First-principles data

Compound; Space group; Theory; Density of states within about 0.2 eV of the Fermi level [states/eV per atom]; Mean Fermi velocity [10⁵ m/s]
AgZrS2; R3m; DFT (PBEsol); 0.416; 4.584
Hg2H; P-3m1; PBE+D3; 0.238; 10.75